DFT results

[PET-OMAD-S (machine-learned potential)] orthorhombic NbHf2TaSi4 (Pmmm, no. 47): formation energy = -0.4 eV per atom
[HSE06] orthorhombic Sc3Hf2ZrIr6 (Cmmm, no. 65): D(E) averaged from about 0.4 eV below to about 0.4 eV above E_F = 0.338 states/eV per atom